Simulation summary

Compound	Method	Remark	Result
RuGa on Ga2AsSb(001)	r2SCAN with HSE06 band edges	this method failed its lab check	ΦBn 0.20 eV; ΦBp 0.21 eV
gallium antimonide–HfO1.71N0.19 interface	r2SCAN with hybrid band edges	a learned potential made the glass; this method failed its lab check	conduction band offset (insulator relative to the semiconductor) 2.028 eV; valence band offset (hole barrier) 2.752 eV
Er3Si5 on silicon(110), with interfacial W	r2SCAN with HSE06 band edges	this method failed its lab check; 4f levels left out	ΦBn 0.53 eV; ΦBp 0.59 eV
ScRh3 on Si(001)	r2SCAN with HSE06 band edges	this method failed its lab check	ΦBn 0.44 eV; ΦBp 0.68 eV